r²SCAN run on CrBrI2 (space group Ama2) (remark: not the ground state; doubtful: it includes the strain energy of another functional's geometry) finished: energy of formation = -0.92 eV per atom
HSE06 run on InWN3 (space group Pmc2_1) finished: calculated band gap = 1.73 eV
HSE06 run on K4NiPdTe4 (space group C2/m) finished: calculated band gap = 0.98 eV
rSCAN run on Ir3PtAl4 (space group P2/m) (remark: doubtful: it includes the strain energy of another functional's geometry) finished: energy of formation = -0.92 eV per atom